DFT results

LaLuO3 [P3m1] was studied in SevenNet-l3i5+D3(BJ) (machine-learned potential), where its atomic volume equals 14.4 Å3/atom. Within r2SCAN, orthorhombic Sn₂CGe [#25] is found to have an atomic volume of 21.4 Å3/atom. A15 Ta₃Si [#223] was studied in PBEsol, where its atomic volume equals 16.3 Å3/atom. Within GFN1-xTB (tight binding), GaAlAs2 [P-4m2] is found to have an atomic volume of 22.8 Å3/atom.